{"compound": "Sc3Sb2Te", "space_group": "P-3m1", "system": "on the lattice of Y3Sb2Te", "method": "MACE-MPA-0 (machine-learned potential)", "bulk modulus B0 [GPa]": 30}
{"compound": "Sc₂Co₃In", "space_group": "P6₃/mmc", "method": "DFT (r2SCAN)", "bulk modulus B0 [GPa]": 113}
{"compound": "Ba₂SnOS₃", "space_group": "Immm", "method": "DFT (PBEsol)", "bulk modulus B0 [GPa]": 64}
{"compound": "YNiIn", "space_group": "C2/m", "method": "PET-OMat-S (machine-learned potential)", "bulk modulus B0 [GPa]": 75}
{"compound": "Zr₂PtPd", "space_group": "P2₁/m", "method": "MACE-MPA-0 (machine-learned potential)", "bulk modulus B0 [GPa]": 133}
{"compound": "LaMn₁₂", "space_group": "I4/mmm", "method": "PET-OMat-S (machine-learned potential)", "bulk modulus B0 [GPa]": 107}
{"compound": "FeCu₃C₆N₆", "space_group": "P-31m", "method": "MACE-MPA-0 (machine-learned potential)", "bulk modulus B0 [GPa]": 52}
{"compound": "BaNiTe₂O₈", "space_group": "R-3", "method": "SevenNet-0 (machine-learned potential)", "bulk modulus B0 [GPa]": 40}
{"compound": "CaAl₂As₂", "space_group": "P6₃/mmc", "method": "PET-OMat-S (machine-learned potential)", "bulk modulus B0 [GPa]": 57}
{"compound": "Au₃Cu₄Si", "space_group": "P4/mmm", "method": "PET-OMat-S (machine-learned potential)", "bulk modulus B0 [GPa]": 131}
{"compound": "BaNiGe₃", "space_group": "I4mm", "method": "SevenNet-l3i5 (machine-learned potential)", "bulk modulus B0 [GPa]": 59}
{"compound": "LiIrSe₂", "space_group": "P-3m1", "system": "at p = 4 GPa", "method": "vdW-DF-cx", "bulk modulus B0 [GPa]": 92}